DFT results

Formula & Symmetry & Case & Functional & Remark & Result \\
\hline
W substituting for Al at the Σ7 (321)[-111] symmetric tilt grain boundary in CsCl-type NiAl & - & substituting for Al 2.1 Å from the boundary plane, one solute atom per 0.92 nm² & r2SCAN meta-GGA & not checked against measurements & E$_{seg}$ relative to a substitutional site in bulk NiAl (negative if bound) -0.11 eV \\
the gas-phase protolysis Al(CH3)3 + CH3SH → Al(CH3S)(CH3)2 + CH4 & - & - & ωB97M-V//ωB97X-D3(BJ) & this method missed its lab check on activation energies & activation enthalpy at 298 K relative to the separated reactants on the singlet surface 17.6 kJ mol⁻¹ \\
amorphous Mo$_{2}$C with one added Ti atom & - & starting positions at the largest voids, after relaxation, mean over sites & r2SCAN meta-GGA & a learned potential made the glass & Bader charge of Ti at the transition state of the easiest hop 1.22 e; Ti Bader volume in the transition state for the lowest-barrier migration hop 9.7 Å³; Ti magnetic moment at the saddle point of the easiest hop 0 Bohr magnetons; nearest-neighbour distance of Ti at the saddle point of the lowest-barrier hop 2.07 Å \\
amorphous In-Ga-Zn oxide (In:Ga:Zn = 1:3:2) & - & Zn atom (bonded to 4 O at 1.98 to 2.18 Å), defect-free, quenched sample 8 & r2SCAN with semicore states & such values missed their lab check; a learned potential made the glass & ⁶⁷Zn quadrupole coupling constant (C_Q) -14.2 MHz \\
amorphous ternary oxide containing indium and gallium in a mole ratio of 1 to 5 & - & Ga atom (bonded to 4 O; 3.98 Å from the defect) at an O vacancy holding one H (charge -1; as H on metal; the missing O was bonded to 1 In and 2 Ga; nearest metals Ga at 1.8 Å, In at 2.1 Å, Ga at 2.1 Å, Ga at 3.4 Å and Ga at 3.6 Å) & r2SCAN meta-GGA & such values missed their lab check; a learned potential made the glass; metals trap two of the electrons, and in HSE06 such forms are almost never as stable as charge +1; the sign means little, as η is near 1 & ⁷¹Ga quadrupole coupling constant (C_Q) 17.8 MHz; η (EFG) 0.93 \\
Ge (germanium) & Fd$\bar{3}$m & Ag_Ge at the perfect screw dislocation, Burgers vector 1/2⟨110⟩, line along ⟨110⟩, core structure: glide set, reconstructed with a double period, one defect per 16.1 Å of line & HSE06 on r2SCAN geometries & the same calculation in r2SCAN missed its lab check in Si; an electronic state is unsure & segregation energy to the dislocation for charge state -1, sign chosen so that positive means attraction 1.54 eV; segregation energy to the dislocation for charge state 0, sign chosen so that positive means attraction 1.58 eV \\
GaN (gallium mononitride) & - & Fe$_{\mathrm{Ga}}$-Sc$_{\mathrm{Ga}}$ associate, charge +1, spin 2, about C1 symmetry, nucleus: Fe with 4 N at 1.87 to 1.94 Å, part of the defect and with the most spin & DD-PBE0 on HSE06 geometries & transition-metal guests' couplings missed their lab check; the orbital term is left out, and may be large & isotropic ⁵⁷Fe hyperfine coupling constant A$_{iso}$ -13.5 MHz; axial component T of the ⁵⁷Fe hyperfine tensor (A∥ = a$_{iso}$ + 2T) 2.33 MHz \\
anatase titanium(IV) oxide & - & Mg$_{\mathrm{Ti}}$-N$_{\mathrm{O}}$ associate, charge 0, spin 1/2, about Cs symmetry, nucleus: O with 3 Ti at 1.91 to 1.99 Å, 2.69 Å from the atom with the most spin, mean of 2 alike & DD-PBE0 on HSE06 geometries & - & a$_{iso}$(¹⁷O) -4.61 MHz; ¹⁷O anisotropic hfi parameter (A∥ − a)/2 -2.86 MHz; ¹⁷O quadrupole coupling constant -0.95 MHz; integrated spin magnetization in the atom's Voronoi volume 0.017 electrons \\